Formula	Case	Functional	Remark	Binding energy (positive if bound) relative to 2 separate atoms of interstitial H 5.5 Å into the Si (Fermi level at the CBM of Si) [eV]
V_Si-2H complex near the Si4O5N2/Si(001) interface	3.4 Å from interface 1 on the Si side	r2SCAN	one site in one model; a nearby site is lower; a lower state of another sort isn't counted; not checked against measurements	4.43